crystal; symmetry; case; theory; remark; result
TiTaIr2; P4/mmm, No. 123; Vac_Ti[0], 32-atom cell, from the pure elements; r2SCAN-L; doubtful: it includes the strain energy of another functional's geometry; energy of formation 1.99 eV
(11-20)-oriented Ti2InN surface; R3m, No. 160; 9.1 Å film; hybrid DFT (HSE06); -; density of states within about 0.2 eV of the Fermi energy 0.396 states/eV per atom
FrLiHgS2; I-4m2, No. 119; Vac_Li[0], 25-atom cell, from the pure elements; DFT (PBEsol); -; energy of formation 2.96 eV
(101)-oriented MgHf2Ir3 surface; P4/mmm, No. 123; 15.0 Å film; DFT-LDA; doubtful: it includes the strain energy of another functional's geometry; surface energy σ 2.60 J/m²
(110)-oriented SrNiIn4 surface; Cmcm, No. 63; 8.6 Å film; hybrid DFT (HSE06); -; E_vac − EF 3.39 eV
(010)-oriented Ga3Al2P4Sb surface; Cm, No. 8; 7.9 Å film; DFT (r2SCAN); doubtful: the cell isn't fully relaxed; surface energy σ 0.81 J/m²
ScPd5Si; P4/mmm; neutral Sc interstitial, 28-atom cell; DFT (PBEsol); -; density of states within about 0.4 eV of the Fermi energy 0.168 states/eV per atom
Zr2ZnSi; C2, No. 5; Hf_Zr (next to 3 Si and 4 Zn), 1 in 14; hybrid DFT (HSE06); -; density of states within about 0.4 eV of the Fermi energy 0.468 states/eV per atom
Ti2CF2 MXene; -; -; DFT (r2SCAN); doubtful: it includes the strain energy of another functional's geometry; E_f -2.44 eV per atom
WVS2Se2; P3m1, No. 156; -; DFT-LDA; -; "density of states within about 0.4 eV of the Fermi energy 0.348 states/eV per atom; DOS spin polarization near EF -12.08 %; maximum atom-resolved spin moment 0.728 μ_B"
(110)-oriented Zr3ZnN surface; Cmcm, No. 63; 12.7 Å film; vdW-DF-cx; -; E_vac − EF 2.44 eV
Nb4Cr3; P6/mmm; -; PET-OMat-S (machine-learned potential); -; bulk elastic modulus 207 GPa
Cd2HgSeTe2; P3m1, No. 156; -; M05-2X; -; "computed maximum gap around the Fermi energy 2.978 eV; computed highest occupied to lowest unoccupied eigenvalue gap 2.978 eV"
Ti4Zn2AlGa5; Cm, No. 8; -; HSE12s; -; "density of states within about 0.4 eV of the Fermi energy 0.309 states/eV per atom; alloy formation enthalpy from the Cmmm parent compounds Ti2ZnAl3 and Ti2ZnGa3 -2.653 meV/atom"
Al6PAs5; P-4m2, No. 115; Vac_Al[0] (site 3 of 3), 48-atom cell, from the pure elements; PBEsol+D3; doubtful: it includes the strain energy of another functional's geometry; energy of formation 3.72 eV
Cs3H2F; I4/mmm, No. 139; -; hybrid DFT (HSE06); -; computed bandgap 3.64 eV
(100)-oriented ordered Si0.5Ge0.25Sn0.25 surface; Fmm2, No. 42; 12.1 Å film, hydrogen-capped; mTASK; -; EA 3.22 eV
Y2Rh2Au; P4/mbm, No. 127; -; DFT (PBEsol); -; bulk elastic modulus 123 GPa
Ba2NiP; R3m, No. 160; -; DFT (PBEsol); -; density of states within about 0.4 eV of the Fermi energy 0.666 states/eV per atom
Ga2TeSe4; I4/m; -; DFT (PBEsol); -; "average ε∞ 10.95; orientationally averaged refractive index in the long-wavelength limit 3.309"
ordered Hf0.6Ti0.4S2; C2/m, No. 12; -; r2SCAN+D3(BJ); -; "unit-cell edge length a 13.15 angstrom; cell length b 3.549 angstrom; unit-cell edge length c 13.55 angstrom; density 5.002 g/cc; mean NN distance 2.467 angstrom; cell angle beta (conventional cell) 92.56 degrees"
Au13Cu3; Amm2, No. 38; -; HISS; -; density of states within about 0.4 eV of the Fermi energy 0.227 states/eV per atom
Sr6ZnBi2; P31m; neutral Sr vacancy (4-fold site), 27-atom cell; r2SCAN+rVV10; doubtful: the average over energy may be far from the value at the Fermi level itself, and can even change the other way; density of states within about 0.4 eV of the Fermi energy 0.401 states/eV per atom
Ni5Ge; C2/m; (100) surface, 3.7 Å film; HISS; doubtful: the run may have ended in a false, metastable or unconverged electronic or spin state; magnetization M 0.73 Bohr magnetons per atom
LiTiNO; Pmmn, No. 59; Vac_O[0], 32-atom cell; DFT (PBEsol); -; "computed maximum gap around the Fermi energy 1.057 eV; computed highest occupied to lowest unoccupied eigenvalue gap 0.000 eV"
HfZrSe3Te; P-3m1, No. 164; Vac_Zr[0], 36-atom cell, from the pure elements; r2SCAN+D3(BJ)-ATM; doubtful; energy of formation 5.26 eV
Y2ZnMnO6; C2/m, No. 12; Vac_Zn[0], 40-atom cell, from the pure elements; DFT (r2SCAN); -; energy of formation 5.58 eV
Pt3NiCuAl7; Amm2; neutral Ni-on-Pt antisite (next to 7 Al and 1 Ni), 24-atom cell, from the pure elements; r2SCAN+rVV10; doubtful: it includes the strain energy of another functional's geometry; energy of formation 1.53 eV
Hf5TiNi4Zn2; I4/mmm, No. 139; -; DFT (PBEsol); doubtful: the cell and its end members may not have kept one structure; alloy formation enthalpy from the P4/mmm parent compounds Ti3Ni2Zn and Hf3Ni2Zn 13.68 meV/atom
Sr3Zn3Ga; P-1; (110) surface, 8.4 Å film; hybrid DFT (HSE06); -; E_vac − EF 2.44 eV
In4Al3Sb7; Cm, No. 8; O_i[0], 42-atom cell, from the pure elements; r2SCAN+rVV10; doubtful: it includes the strain energy of another functional's geometry; energy of formation -2.25 eV
La3Sb; Pm-3m, No. 221; -; HISS; -; computed bandgap 0.00 eV